{"compound": "CNV2", "space_group": "Amm2", "method": "PBEsol", "V/N [Å³ per atom]": 9.3}
{"compound": "Al2Ni4ScTi", "space_group": "P4/mmm", "method": "MACE-MPA-0 (machine-learned potential)", "E_f [eV atom⁻¹]": -0.63}